{"compound": "AlClF₂ on Al/Co-terminated CoAl(110)", "method": "detailed balance with unit sticking on r2SCAN+rVV10//rev-vdW-DF2", "remark": "the same calculation in rev-vdW-DF2 missed its lab check on binding energies; the slab's lower magnetic state isn't used", "log10(k_d/s⁻¹) for desorption at 200 °C": -6.4, "log10(k_d/s⁻¹) for desorption at 300 °C": -2.3, "log10(k_d/s⁻¹) for desorption at 400 °C": 0.5}
{"compound": "CH2CCH2 adsorbed on Al-terminated θ-CuAl2(001)", "method": "detailed balance with unit sticking on optB88-vdW//rev-vdW-DF2", "remark": "the same calculation in rev-vdW-DF2 missed its lab check on binding energies", "log10(k_d/s⁻¹) for desorption at 200 °C": -4.9, "log10(k_d/s⁻¹) for desorption at 300 °C": -0.9, "log10(k_d/s⁻¹) for desorption at 400 °C": 1.8}
{"compound": "CO adsorbed on Ru(10-15)", "method": "detailed balance with unit sticking on rev-vdW-DF2", "remark": "this method missed its lab check on binding energies", "log10(k_d/s⁻¹) for desorption at 200 °C": -6.0, "log10(k_d/s⁻¹) for desorption at 300 °C": -2.1, "log10(k_d/s⁻¹) for desorption at 400 °C": 0.7}
{"compound": "Al[N(CH₃)₂]2Cl adsorbate on the Al-terminated Al₃Ta(110) slab", "method": "detailed balance with unit sticking on RPBE//rev-vdW-DF2", "remark": "the same calculation in rev-vdW-DF2 missed its lab check on binding energies", "log10(k_d/s⁻¹) for desorption at 200 °C": 4.2, "log10(k_d/s⁻¹) for desorption at 300 °C": 6.9, "log10(k_d/s⁻¹) for desorption at 400 °C": 8.8}
{"compound": "SiHF₃/MoSi₂(101̄1) (hexagonal phase, Si termination)", "method": "detailed balance with unit sticking on rev-vdW-DF2", "remark": "this method missed its lab check on binding energies", "log10(k_d/s⁻¹) for desorption at 200 °C": 13.1, "log10(k_d/s⁻¹) for desorption at 300 °C": 13.3, "log10(k_d/s⁻¹) for desorption at 400 °C": 13.5}
{"compound": "SiH₃N(CH₃)₂ adsorbed on the Mo(111) surface", "method": "detailed balance with unit sticking on optB88-vdW//rev-vdW-DF2", "remark": "the same calculation in rev-vdW-DF2 missed its lab check on binding energies; some starts fell apart, so it may be short-lived", "log10(k_d/s⁻¹) for desorption at 200 °C": -5.8, "log10(k_d/s⁻¹) for desorption at 300 °C": -1.6, "log10(k_d/s⁻¹) for desorption at 400 °C": 1.2}
{"compound": "SiHCl₃ adsorbed on the Cu(111) surface", "method": "detailed balance with unit sticking on r2SCAN+rVV10//rev-vdW-DF2", "remark": "the same calculation in rev-vdW-DF2 missed its lab check on binding energies", "log10(k_d/s⁻¹) for desorption at 200 °C": 11.1, "log10(k_d/s⁻¹) for desorption at 300 °C": 11.9, "log10(k_d/s⁻¹) for desorption at 400 °C": 12.3}
{"compound": "CH₃NCH₂ adsorbed on Si-terminated MnP-type RhSi(011) (axes b < a < c)", "method": "detailed balance with unit sticking on r2SCAN+rVV10//rev-vdW-DF2", "remark": "the same calculation in rev-vdW-DF2 missed its lab check on binding energies", "log10(k_d/s⁻¹) for desorption at 200 °C": 0.1, "log10(k_d/s⁻¹) for desorption at 300 °C": 2.9, "log10(k_d/s⁻¹) for desorption at 400 °C": 4.9}
{"compound": "C2H6 adsorbed on Ir(211)", "method": "detailed balance with unit sticking on rev-vdW-DF2", "remark": "this method missed its lab check on binding energies", "log10(k_d/s⁻¹) for desorption at 200 °C": 10.6, "log10(k_d/s⁻¹) for desorption at 300 °C": 11.3, "log10(k_d/s⁻¹) for desorption at 400 °C": 11.7}
{"compound": "NiI₂ on Ni-terminated δ-Ni₂Si(100), indexed with b < a < c", "method": "detailed balance with unit sticking on r2SCAN+rVV10//rev-vdW-DF2", "remark": "the same calculation in rev-vdW-DF2 missed its lab check on binding energies; some starts fell apart, so it may be short-lived", "log10(k_d/s⁻¹) for desorption at 200 °C": -30.8, "log10(k_d/s⁻¹) for desorption at 300 °C": -22.4, "log10(k_d/s⁻¹) for desorption at 400 °C": -16.5}
{"compound": "CH3Cl adsorbed on Si-terminated CoSi2(111)", "method": "detailed balance with unit sticking on rev-vdW-DF2", "remark": "this method missed its lab check on binding energies", "log10(k_d/s⁻¹) for desorption at 200 °C": 11.7, "log10(k_d/s⁻¹) for desorption at 300 °C": 12.0, "log10(k_d/s⁻¹) for desorption at 400 °C": 12.2}
{"compound": "MoOCl adsorbed on Si-terminated Mo3Si(110)", "method": "detailed balance with unit sticking on optB88-vdW//rev-vdW-DF2", "remark": "the same calculation in rev-vdW-DF2 missed its lab check on binding energies", "log10(k_d/s⁻¹) for desorption at 200 °C": -35.0, "log10(k_d/s⁻¹) for desorption at 300 °C": -25.7, "log10(k_d/s⁻¹) for desorption at 400 °C": -19.2}
{"compound": "Al(C₂H₅)₂(C5H7O2) at the Al/Sc-terminated Al₃Sc (111) surface", "system": "acac: acetylacetonate", "method": "detailed balance with unit sticking on rev-vdW-DF2", "remark": "this method missed its lab check on binding energies", "log10(k_d/s⁻¹) for desorption at 200 °C": 4.4, "log10(k_d/s⁻¹) for desorption at 300 °C": 7.2, "log10(k_d/s⁻¹) for desorption at 400 °C": 9.1}
{"compound": "SiHI₃ adsorbate on the silicon-terminated (111) face of TiSi₂ in the C54 structure", "method": "detailed balance with unit sticking on optB88-vdW//rev-vdW-DF2", "remark": "the same calculation in rev-vdW-DF2 missed its lab check on binding energies; some starts fell apart, so it may be short-lived", "log10(k_d/s⁻¹) for desorption at 200 °C": 9.9, "log10(k_d/s⁻¹) for desorption at 300 °C": 11.1, "log10(k_d/s⁻¹) for desorption at 400 °C": 11.9}
{"compound": "CH3 adsorbed on Si-terminated ZrSi2(021) (axes c < a < b)", "method": "detailed balance with unit sticking on r2SCAN+rVV10//rev-vdW-DF2", "remark": "the same calculation in rev-vdW-DF2 missed its lab check on binding energies", "log10(k_d/s⁻¹) for desorption at 200 °C": -12.0, "log10(k_d/s⁻¹) for desorption at 300 °C": -7.1, "log10(k_d/s⁻¹) for desorption at 400 °C": -3.6}
{"compound": "I2* on Si-terminated IrSi(011) (setting with b < a < c)", "method": "detailed balance with unit sticking on RPBE//rev-vdW-DF2", "remark": "the same calculation in rev-vdW-DF2 missed its lab check on binding energies; some starts fell apart, so it may be short-lived", "log10(k_d/s⁻¹) for desorption at 200 °C": 10.1, "log10(k_d/s⁻¹) for desorption at 300 °C": 11.0, "log10(k_d/s⁻¹) for desorption at 400 °C": 11.6}
{"compound": "cyclo-CH₂CH₂CH₂CHCH_ads at the Rh(111) surface", "method": "detailed balance with unit sticking on r2SCAN+rVV10//rev-vdW-DF2", "remark": "the same calculation in rev-vdW-DF2 missed its lab check on binding energies; the slab's lower magnetic state isn't used", "log10(k_d/s⁻¹) for desorption at 200 °C": -1.2, "log10(k_d/s⁻¹) for desorption at 300 °C": 2.1, "log10(k_d/s⁻¹) for desorption at 400 °C": 4.3}
{"compound": "CH₃CCC(CH₃)O on CsCl-structured RuSi(110), mixed Ru/Si termination", "method": "detailed balance with unit sticking on RPBE//rev-vdW-DF2", "remark": "the same calculation in rev-vdW-DF2 missed its lab check on binding energies", "log10(k_d/s⁻¹) for desorption at 200 °C": 9.3, "log10(k_d/s⁻¹) for desorption at 300 °C": 11.2, "log10(k_d/s⁻¹) for desorption at 400 °C": 12.5}
{"compound": "CO on (010)-oriented NiSi with a mixed Ni/Si terminating layer (crystal axes chosen so that b < a < c)", "method": "detailed balance with unit sticking on optB88-vdW//rev-vdW-DF2", "remark": "the same calculation in rev-vdW-DF2 missed its lab check on binding energies", "log10(k_d/s⁻¹) for desorption at 200 °C": 3.5, "log10(k_d/s⁻¹) for desorption at 300 °C": 5.5, "log10(k_d/s⁻¹) for desorption at 400 °C": 7.0}
{"compound": "Ti(N(CH3)2)2Cl2 adsorbed on Al-terminated γ-TiAl(110)", "method": "detailed balance with unit sticking on rev-vdW-DF2", "remark": "this method missed its lab check on binding energies", "log10(k_d/s⁻¹) for desorption at 200 °C": -2.0, "log10(k_d/s⁻¹) for desorption at 300 °C": 2.1, "log10(k_d/s⁻¹) for desorption at 400 °C": 5.0}
{"compound": "CH₃OH adsorbed on the Al-terminated Al₃Ti(110) surface", "method": "detailed balance with unit sticking on r2SCAN+rVV10//rev-vdW-DF2", "remark": "the same calculation in rev-vdW-DF2 missed its lab check on binding energies", "log10(k_d/s⁻¹) for desorption at 200 °C": 8.4, "log10(k_d/s⁻¹) for desorption at 300 °C": 9.7, "log10(k_d/s⁻¹) for desorption at 400 °C": 10.5}
{"compound": "CH₃I on Al/Ir-terminated IrAl(110)", "method": "detailed balance with unit sticking on optB88-vdW//rev-vdW-DF2", "remark": "the same calculation in rev-vdW-DF2 missed its lab check on binding energies", "log10(k_d/s⁻¹) for desorption at 200 °C": 6.4, "log10(k_d/s⁻¹) for desorption at 300 °C": 7.9, "log10(k_d/s⁻¹) for desorption at 400 °C": 8.9}
{"compound": "CH3I adsorbed on Ni(111)", "method": "detailed balance with unit sticking on optB88-vdW//rev-vdW-DF2", "remark": "the same calculation in rev-vdW-DF2 missed its lab check on binding energies", "log10(k_d/s⁻¹) for desorption at 200 °C": 5.3, "log10(k_d/s⁻¹) for desorption at 300 °C": 6.9, "log10(k_d/s⁻¹) for desorption at 400 °C": 8.0}
{"compound": "CH₃NNH adsorbed on the Pt(111) surface", "method": "detailed balance with unit sticking on optB88-vdW//rev-vdW-DF2", "remark": "the same calculation in rev-vdW-DF2 missed its lab check on binding energies", "log10(k_d/s⁻¹) for desorption at 200 °C": 1.1, "log10(k_d/s⁻¹) for desorption at 300 °C": 3.9, "log10(k_d/s⁻¹) for desorption at 400 °C": 5.8}
{"compound": "Al(N(CH₃)₂)F₂ adsorbed on Al/Rh-terminated RhAl(110)", "method": "detailed balance with unit sticking on RPBE//rev-vdW-DF2", "remark": "the same calculation in rev-vdW-DF2 missed its lab check on binding energies", "log10(k_d/s⁻¹) for desorption at 200 °C": 5.8, "log10(k_d/s⁻¹) for desorption at 300 °C": 7.9, "log10(k_d/s⁻¹) for desorption at 400 °C": 9.4}
{"compound": "Al(CH3CH(CH2)CH3)2(dmap) adsorbed on Al/Ni-terminated NiAl(110)", "system": "dmap: 1-dimethylamino-2-propoxide", "method": "detailed balance with unit sticking on rev-vdW-DF2", "remark": "this method missed its lab check on binding energies", "log10(k_d/s⁻¹) for desorption at 200 °C": 0.3, "log10(k_d/s⁻¹) for desorption at 300 °C": 3.5, "log10(k_d/s⁻¹) for desorption at 400 °C": 5.8}
{"compound": "SiHF3 adsorbed on Co/Si-terminated CoSi(100)", "method": "detailed balance with unit sticking on r2SCAN+rVV10//rev-vdW-DF2", "remark": "the same calculation in rev-vdW-DF2 missed its lab check on binding energies; the slab's lower magnetic state isn't used", "log10(k_d/s⁻¹) for desorption at 200 °C": 1.4, "log10(k_d/s⁻¹) for desorption at 300 °C": 3.9, "log10(k_d/s⁻¹) for desorption at 400 °C": 5.7}
{"compound": "SiBr₄ adsorbed on the Si-terminated TaSi₂(101̄2) surface", "method": "detailed balance with unit sticking on r2SCAN+rVV10//rev-vdW-DF2", "remark": "the same calculation in rev-vdW-DF2 missed its lab check on binding energies", "log10(k_d/s⁻¹) for desorption at 200 °C": 11.6, "log10(k_d/s⁻¹) for desorption at 300 °C": 12.4, "log10(k_d/s⁻¹) for desorption at 400 °C": 12.9}
{"compound": "CH₃* on Si-terminated PtSi(011) (setting with b < a < c)", "method": "detailed balance with unit sticking on r2SCAN+rVV10//rev-vdW-DF2", "remark": "the same calculation in rev-vdW-DF2 missed its lab check on binding energies", "log10(k_d/s⁻¹) for desorption at 200 °C": -15.2, "log10(k_d/s⁻¹) for desorption at 300 °C": -9.8, "log10(k_d/s⁻¹) for desorption at 400 °C": -6.0}
{"compound": "adsorbed PH₃ on β-phase Mo₂N(001) with a mixed Mo–N termination", "method": "detailed balance with unit sticking on RPBE//rev-vdW-DF2", "remark": "the same calculation in rev-vdW-DF2 missed its lab check on binding energies", "log10(k_d/s⁻¹) for desorption at 200 °C": 8.8, "log10(k_d/s⁻¹) for desorption at 300 °C": 9.9, "log10(k_d/s⁻¹) for desorption at 400 °C": 10.6}
{"compound": "NiCp2 adsorbed on Si-terminated NiSi2(111)", "method": "detailed balance with unit sticking on r2SCAN+rVV10//rev-vdW-DF2", "remark": "the same calculation in rev-vdW-DF2 missed its lab check on binding energies", "log10(k_d/s⁻¹) for desorption at 200 °C": 8.5, "log10(k_d/s⁻¹) for desorption at 300 °C": 10.2, "log10(k_d/s⁻¹) for desorption at 400 °C": 11.4}
{"compound": "C₆H₆/t-WSi₂(112) (Si-terminated)", "method": "detailed balance with unit sticking on rev-vdW-DF2", "remark": "this method missed its lab check on binding energies", "log10(k_d/s⁻¹) for desorption at 200 °C": 7.1, "log10(k_d/s⁻¹) for desorption at 300 °C": 8.8, "log10(k_d/s⁻¹) for desorption at 400 °C": 10.0}